Calculated properties

amorphous 83.7SiO$_{2}$-16.3B$_{2}$O$_{3}$ (mol%) by r2SCAN+rVV10 (remark: a learned potential made the glass; the cells have voids) -> harmonic heat capacity (500 K) 1.02 J/(g K), harmonic heat capacity (600 K) 1.10 J/(g K)
a-Ge$_{29}$As$_{22}$Se$_{27}$S$_{22}$ by r2SCAN+rVV10 (remark: a learned potential made the glass) -> harmonic heat capacity (500 K) 0.368 J/(g K), harmonic heat capacity (600 K) 0.371 J/(g K)
a-Ge$_{20}$Se$_{71}$S$_{9}$ by r2SCAN+rVV10 (remark: a learned potential made the glass) -> harmonic heat capacity (100 K) 0.225 J/(g K), harmonic heat capacity (150 K) 0.271 J/(g K), harmonic heat capacity (200 K) 0.296 J/(g K), harmonic heat capacity (250 K) 0.310 J/(g K), harmonic heat capacity (300 K) 0.318 J/(g K), harmonic heat capacity (400 K) 0.327 J/(g K)
amorphous 62.9SiO$_{2}$-14.3La$_{2}$O$_{3}$-22.9TiO$_{2}$ (mol%) by r2SCAN+rVV10 (remark: a learned potential made the glass) -> harmonic heat capacity (100 K) 0.220 J/(g K), harmonic heat capacity (150 K) 0.328 J/(g K), harmonic heat capacity (200 K) 0.413 J/(g K), harmonic heat capacity (250 K) 0.481 J/(g K), harmonic heat capacity (300 K) 0.536 J/(g K), harmonic heat capacity (400 K) 0.616 J/(g K)
amorphous Co74B21Cr5 by r2SCAN meta-GGA (remark: a learned potential made the glass) -> harmonic heat capacity (100 K) 0.225 J/(g K), harmonic heat capacity (150 K) 0.322 J/(g K), harmonic heat capacity (200 K) 0.381 J/(g K), harmonic heat capacity (250 K) 0.418 J/(g K), harmonic heat capacity (300 K) 0.443 J/(g K), harmonic heat capacity (400 K) 0.471 J/(g K)
amorphous In40Sn29Ge19Zn12 oxide by r2SCAN+rVV10 (remark: a learned potential made the glass) -> harmonic heat capacity (500 K) 0.464 J/(g K), harmonic heat capacity (600 K) 0.479 J/(g K)
amorphous 31.9In$_{2}$O$_{3}$-33.3SnO$_{2}$-27.8ZnO-6.9Ga$_{2}$O$_{3}$ (mol%) by r2SCAN+rVV10 (remark: a learned potential made the glass) -> harmonic heat capacity (500 K) 0.453 J/(g K), harmonic heat capacity (600 K) 0.466 J/(g K)
Fe$_{68}$B$_{26}$Zr$_{6}$ metallic glass by r2SCAN meta-GGA (remark: a learned potential made the glass) -> harmonic heat capacity (500 K) 0.504 J/(g K), harmonic heat capacity (600 K) 0.514 J/(g K)
a-Si$_{41}$C$_{25}$B$_{23}$H$_{11}$ (ρ = 2.275 g/cm³) by r2SCAN+rVV10 (remark: a learned potential made the glass) -> harmonic heat capacity (500 K) 1.14 J/(g K), harmonic heat capacity (600 K) 1.21 J/(g K)
a-Ge$_{14}$Ga$_{8}$Te$_{78}$ by r2SCAN+rVV10 (remark: a learned potential made the glass) -> harmonic heat capacity (500 K) 0.214 J/(g K), harmonic heat capacity (600 K) 0.215 J/(g K)
a-Mo$_{41}$B$_{40}$W$_{19}$ by r2SCAN meta-GGA (remark: a learned potential made the glass) -> harmonic heat capacity (100 K) 0.126 J/(g K), harmonic heat capacity (150 K) 0.175 J/(g K), harmonic heat capacity (200 K) 0.209 J/(g K), harmonic heat capacity (250 K) 0.234 J/(g K), harmonic heat capacity (300 K) 0.252 J/(g K), harmonic heat capacity (400 K) 0.275 J/(g K)
amorphous 60.1ZnO-23.1In$_{2}$O$_{3}$-16.8Ga$_{2}$O$_{3}$ (mol%) by r2SCAN+rVV10 (remark: a learned potential made the glass) -> harmonic heat capacity (500 K) 0.501 J/(g K), harmonic heat capacity (600 K) 0.515 J/(g K)